Calculated properties

1. gas-phase dissociative electron attachment e⁻ + In(MeCp)Me2 → InMe2⁻ + MeCp: r2SCAN-D4//ωB97X-D3(BJ) (remark: not checked against measurements) minimum energy thermochemically required for the reaction at 0 K 1.16 eV